crystal	space group	method	remark	mixing enthalpy with respect to I$\bar{4}$ NaLiMnI$_4$ and I$\bar{4}$ NaLiMnBr$_4$ [meV atom⁻¹]
triclinic Br$_3$ILiMnNa	P1, triclinic	PBEsol	doubtful: the cell and its end members may not have kept one structure	-1.109